With r2SCAN+rVV10, we obtain for 4H-type NaTaO3 (stress-free, space group Cc) (remark: not checked against measurements; the 4H hexagonal cell's phonons weren't tested) an average bond length at the Na sites of 2.350 Å, an effective coordination number (ECN) of sodium of 4.6, an average bond length at the Ta sites of 1.979 Å and an effective coordination number (ECN) of tantalum of 5.7.